* bare Co(0001), C atom (bonded to 2 H and C, and to 2 Co of the surface; one of 2 alike) of intact adsorbed C2H4, coverage 1.19 per nm²: r²SCAN ΔSCF on r²SCAN+rVV10 geometries (remark: not checked against measurements) C 1s binding energy shift with respect to C bound to 2 H and another C in gaseous C2H4 (adsorbate-free surface's work function added) -1.78 eV, initial-state part of the C 1s XPS chemical shift relative to carbon with 2 H and one C as bonded neighbors in C2H4 vapor (work function of the surface before adsorption added) 1.99 eV, final-state term of the C 1s CLS (ref. C bound to 2 H and C in C2H4 gas, adsorbate-free surface WF added) -3.77 eV
* clean Y2O3(111) (bixbyite, space group Ia-3), C atom (in CHO2; bonded to H and 2 O) of reacted HCOOH (split into CHO2 (on Y) and H (on O)), areal coverage of 0.52 per square nanometer: HSE06 ΔSCF on r²SCAN+rVV10 geometries (remark: not checked against measurements; other products may be lower; less sure, as electrons probably drifted into a level that the hole pulls down) EB(C 1s) − EB(C 1s of gaseous HCOOH, site bonded to H and 2 O) -2.02 eV
* bare monoclinic HfO2(-111), C atom (bonded to H and 2 C; one of 2 alike) of intact adsorbed thiophene, coverage 0.76 per nm²: r²SCAN ΔSCF on r²SCAN+rVV10 geometries (remark: not checked against measurements) core-level C 1s binding-energy shift (relative to C bonded to H and 2 C in gaseous thiophene) -0.15 eV, initial-state part of the C 1s shift (relative to C bonded to H and 2 C in gaseous thiophene) 1.07 eV, final-state (screening) part of the C 1s shift (relative to C bonded to H and 2 C in gaseous thiophene) -1.22 eV
* α-cristobalite SiO2(101) with 4.9 single silanols per nm², C atom (in C8H23HfN4; bonded to 3 H and N; C-N 1.47 Å; one of 2 alike) of the adsorbed product of the step O-Hf(NEtMe)3* + Me2NNH2 → O-Hf(NEtMe)2(NHNMe2)* + HNEtMe (earlier: Hf(NEtMe)4 binds at O-H and loses NEtMe as HNEtMe), coverage 0.61 per nm²: PBEsol ΔSCF on r²SCAN+rVV10 geometries (remark: not checked against measurements; the product may have lower forms) core-level C 1s binding-energy shift (relative to C bonded to 3 H and N in gaseous Me2NNH2, a mean over 2 such atoms) -0.20 eV
* bare (0001) face of beta-Si3N4, C atom (bonded to 3 H and N; C-N 1.47 Å; one of 9 alike) of intact adsorbed Ta(NMe2)5, areal coverage of 0.67 per square nanometer: PBEsol ΔSCF on r²SCAN+rVV10 geometries (remark: not checked against measurements; the surface is metastable, as it has a lower form; at best metastable, as a reacted form is lower) ΔBE(C 1s) referenced to C with 3 H neighbors and one N neighbor in gaseous Ta(NMe2)5 0.96 eV
* hydroxylated monoclinic ZrO2(-111) surface (4.5 bridging OH/nm²), C atom (bonded to 2 H, N and C) of intact adsorbed BuNH2, areal coverage of 0.75 per square nanometer: PBEsol ΔSCF on r²SCAN+rVV10 geometries (remark: not checked against measurements; a bond of the surface opens) core-level C 1s binding-energy shift (relative to C bonded to 2 H, N and C in gaseous BuNH2) -0.79 eV
* bare Si0.5Ge0.5(100) in the p(2×2) buckled-dimer reconstruction, C atom (in C4H10AlO; bonded to 3 H and Al) of reacted AlMe2(OiPr) (split into C4H10AlO (on Ge and Si) and CH3 (on Si)), areal coverage of 0.82 per square nanometer: HSE06 ΔSCF on r²SCAN+rVV10 geometries (remark: not checked against measurements; one random arrangement of the alloy; other products may be lower) C 1s binding energy shift relative to C bonded to 3 H and Al in gas-phase AlMe2(OiPr) -0.74 eV
* 4H-silicon carbide, pair made of a fluorine substitutional on carbon and a silicon vacancy, 4H polytype, charge -3, on the Si site with 4 C at 1.88 to 1.89 Å and the C site with 4 Si at 1.88 to 1.90 Å, atom: C with 3 Si at 1.77 Å, 2.1 Å from the defect: PBEsol ΔSCF on r²SCAN geometries (remark: such values missed their lab check) C 1s binding energy shift with respect to the corresponding site in the pristine bulk -2.93 eV, C 1s core-level binding energy shift relative to the average over C sites in the perfect crystal -2.96 eV
* bare Rh(111), C atom (bonded to 2 H, N and C) of intact adsorbed HNEtMe, coverage 1.01 per nm²: RPBE ΔSCF on r²SCAN+rVV10 geometries (remark: not checked against measurements) core-level C 1s binding-energy shift (relative to C bonded to 2 H, N and C in gaseous HNEtMe, after adding the adsorbate-free surface's work function) -0.62 eV
* fluorinated wurtzite ZnO(10-10), with 11.9 F per nm², C atom (bonded to 3 H and C; one of 2 alike) of intact adsorbed acetylacetone (enol), coverage 0.75 per nm²: HSE06 ΔSCF on r²SCAN+rVV10 geometries (remark: not checked against measurements; the surface is metastable, as it has a lower form; at best metastable, as a reacted form is lower; a bond of the surface opens) C 1s core-level shift relative to C bonded to 3 H and C in gas-phase Hacac, averaged over 2 such atoms 0.55 eV
* bare Pnma-NiSi(010) (shortest cell edge along b), C atom (bonded to 3 H and B) of intact adsorbed BMe3, areal coverage of 0.89 per square nanometer: PBEsol ΔSCF on r²SCAN+rVV10 geometries (remark: not checked against measurements; the thin slab distorts; the surface is metastable, as it has a lower form) core-level C 1s binding-energy shift (relative to C bonded to 3 H and B in gaseous BMe3, after adding the adsorbate-free surface's work function) -1.52 eV
* Ir(111) with a quarter monolayer of O adsorbed at fcc hollows in a (2×2) pattern, C atom (bonded to 2 H and O, and to Ir of the surface) of intact adsorbed HCHO, areal coverage of 0.98 per square nanometer: r²SCAN ΔSCF on r²SCAN+rVV10 geometries (remark: not checked against measurements; at best metastable, as a reacted form is lower) ΔBE(C 1s) vs. C bonded to 2 H and O in HCHO(g) (adsorbate-free surface work function added) -4.68 eV, initial-state part of the C 1s shift (relative to C bonded to 2 H and O in gaseous HCHO, after adding the adsorbate-free surface's work function) -0.23 eV, final-state (screening) part of the C 1s shift (relative to C bonded to 2 H and O in gaseous HCHO, after adding the adsorbate-free surface's work function) -4.45 eV
* bare (110)-oriented tantalum surface, C atom (in CH3; bonded to 3 H, and to 3 Ta of the surface; one of 2 alike) of reacted InMe3 (split into CH3In (on Ta) and 2 × CH3 (on Ta)), areal coverage of 0.81 per square nanometer: r²SCAN ΔSCF on r²SCAN+rVV10 geometries (remark: not checked against measurements; other products may be lower) C 1s CLS (ref.: C bonded to 3 H and In in InMe3 gas, WF of adsorbate-free surface added) -0.33 eV, initial-state part of the C 1s shift (relative to C bonded to 3 H and In in gaseous InMe3, after adding the adsorbate-free surface's work function) 2.37 eV, final-state (screening) part of the C 1s shift (relative to C bonded to 3 H and In in gaseous InMe3, after adding the adsorbate-free surface's work function) -2.70 eV
* clean (100)-oriented TiN surface, C atom (bonded to 3 H and C) of intact adsorbed HNEtMe, areal coverage of 0.86 per square nanometer: r²SCAN ΔSCF on r²SCAN+rVV10 geometries (remark: not checked against measurements; the hole is probably overscreened in this small cell) core-level C 1s binding-energy shift (relative to C bonded to 3 H and C in gaseous HNEtMe, after adding the adsorbate-free surface's work function) -1.44 eV, final-state (screening) part of the C 1s shift (relative to C bonded to 3 H and C in gaseous HNEtMe, after adding the adsorbate-free surface's work function) -2.25 eV
* hydroxylated α-Al2O3(0001), with 15.3 bridging OH per nm², C atom (in a molecule with no bond to the surface; bonded to 3 H and C) of intact adsorbed BuOH, coverage 0.73 per nm²: r²SCAN ΔSCF on r²SCAN+rVV10 geometries (remark: not checked against measurements) core-level C 1s binding-energy shift (relative to C bonded to 3 H and C in gaseous BuOH) -0.74 eV, initial-state part of the C 1s shift (relative to C bonded to 3 H and C in gaseous BuOH) 0.17 eV, final-state (screening) part of the C 1s shift (relative to C bonded to 3 H and C in gaseous BuOH) -0.91 eV
* cubic C (carbon) (#227), pair made of a beryllium substitutional and a nitrogen substitutional, charge -1, atom: C with 3 C at 1.51 Å and 1 Be at 1.64 Å, 1.6 Å from the defect: HSE06 ΔSCF on r²SCAN geometries (remark: such values missed their lab check; one k-point can split like atoms by about 0.3 eV) C 1s BE shift vs. pristine crystal -3.41 eV
* amorphous InGaZnO4 with 6.9 OH per nm², C atom (in a molecule with no bond to the surface; bonded to 3 H and C; one of 4 alike) of intact adsorbed SiH3(NiPr2), coverage 0.86 per nm²: r²SCAN ΔSCF on r²SCAN+rVV10 geometries (remark: not checked against measurements; one small patch, and a learned potential made the glass; the surface is metastable, as it has a lower form) C 1s XPS chemical shift referenced to the C atom bonded to C and 3 H in the free SiH3(NiPr2) molecule -0.62 eV, C 1s BE shift due to initial-state effects (ref. C bound to 3 H and C in SiH3(NiPr2) vapour) 0.31 eV, core-hole screening contribution to the C 1s binding energy shift with respect to C bound to 3 H and another C in gaseous SiH3(NiPr2) -0.93 eV
* hydroxyl-terminated bixbyite In2O3(111) with 3.4 bridging OH groups per square nanometer, C atom (in C2H6InO3; bonded to 2 H, O and In) of the adsorbed product of the step O-InMe2* + O3 → O-InMe(CH2-OOOH)* (earlier: InMe3 binds at O-H and loses Me as CH4), areal coverage of 0.56 per square nanometer: r²SCAN ΔSCF on r²SCAN+rVV10 geometries (remark: not checked against measurements; the product may have lower forms) C 1s CLS (ref.: C bonded to 3 H and In in InMe3 gas) 0.49 eV, ΔBE_initial(C 1s) vs. C bonded to 3 H and In in gas-phase InMe3 1.70 eV, final-state contribution to the C 1s core-level shift vs. C bonded to 3 H and In in gas-phase InMe3 -1.21 eV
* bare GaAs(110), C atom (bonded to 3 H and Ga; C-Ga 2.01 Å; one of 2 alike) of intact adsorbed GaMe3, coverage 0.74 per nm²: PBEsol ΔSCF on r²SCAN+rVV10 geometries (remark: not checked against measurements; at best metastable, as a reacted form is lower) C 1s BE shift relative to C coordinated to 3 H and one Ga in trimethylgallium (TMG) vapor -1.51 eV
* bare Cu(100), C atom (bonded to 3 H and C; one of 2 alike) of intact adsorbed acetylacetone (enol), coverage 0.99 per nm²: r²SCAN ΔSCF on r²SCAN+rVV10 geometries (remark: not checked against measurements) core-level C 1s binding-energy shift (relative to C bonded to 3 H and C in gaseous Hacac, a mean over 2 such atoms, after adding the adsorbate-free surface's work function) -1.81 eV, initial-state part of the C 1s shift (relative to C bonded to 3 H and C in gaseous Hacac, a mean over 2 such atoms, after adding the adsorbate-free surface's work function) 0.63 eV, final-state (screening) part of the C 1s shift (relative to C bonded to 3 H and C in gaseous Hacac, a mean over 2 such atoms, after adding the adsorbate-free surface's work function) -2.44 eV
* Si(100)-(2×1), with one H on each dimer atom, C atom (in C6H18N3Ti; bonded to 3 H and N; one of 6 alike) of the adsorbed product of the step Si-H* + Ti(NMe2)4 → Si-Ti(NMe2)3* + HNMe2, coverage 0.85 per nm²: PBEsol ΔSCF on r²SCAN+rVV10 geometries (remark: not checked against measurements; the product may have lower forms) ΔBE(C 1s) referenced to C with 3 H neighbors and one N neighbor in gaseous Ti(NMe2)4, 8-atom average 0.09 eV
* SiO2/4H-SiC(11-20), C atom (bonded to 3 Si at 1.77 to 1.79 Å; 2.2 Å from the defect's centre; 0.7 Å into the 4H-SiC from the interface) at a Si vacancy with added 2 H (charge -2; 2.2 Å into the 4H-SiC from the interface) in a stack: r²SCAN ΔSCF on HSE06 geometries (remark: atoms' shifts narrowly missed their lab check; one small model of the interface) C 1s BE shift (reference: mean peak position inside defect-free 4H-SiC) -2.61 eV
* GaN(0001) with 75% NH2 and 25% NH3 on the top-layer Ga sites, C atom (in C5HF6O2, which has no bond to the surface; bonded to O and 2 C; one of 2 alike) of reacted hexafluoroacetylacetone (enol) (split into C5HF6O2 (with no bond to the surface) and H (on N)), areal coverage of 0.95 per square nanometer: PBEsol ΔSCF on r²SCAN+rVV10 geometries (remark: not checked against measurements; the slab has an unscreened polarization field; other products may be lower) core-level C 1s binding-energy shift (relative to C bonded to O and 2 C in gaseous Hhfac, a mean over 2 such atoms) -3.28 eV
* bare Mo(110), C atom (in C14H20HfO; bonded to 3 C, and to Mo of the surface) of reacted Hf(MeCp)2Me(OMe) (rearranged), coverage 0.65 per nm²: RPBE ΔSCF on r²SCAN+rVV10 geometries (remark: not checked against measurements; other products may be lower) core-level C 1s binding-energy shift (relative to C bonded to 3 C and Hf in gaseous Hf(MeCp)2Me(OMe), after adding the adsorbate-free surface's work function) -1.49 eV
* bare Ru(0001), C atom (bonded to 3 H and N; one of 4 alike) of intact adsorbed W(NtBu)2(NMe2)2, coverage 0.63 per nm²: PBEsol ΔSCF on r²SCAN+rVV10 geometries (remark: not checked against measurements; partly dissociated, with a bond stretched by over 18%; at best metastable, as a reacted form is lower) core-level C 1s binding-energy shift (relative to C bonded to 3 H and N in gaseous W(NtBu)2(NMe2)2, after adding the adsorbate-free surface's work function) -0.47 eV
* bare (110)-oriented tungsten surface, C atom (bonded to 2 H and 2 C; C-C 1.52 Å) of intact adsorbed BuNH2, areal coverage of 0.88 per square nanometer: PBEsol ΔSCF on r²SCAN+rVV10 geometries (remark: not checked against measurements) core-level C 1s binding-energy shift (relative to C bonded to 2 H and 2 C in gaseous BuNH2, 1.52 and 1.52 Å from its heavy neighbours, after adding the adsorbate-free surface's work function) -0.72 eV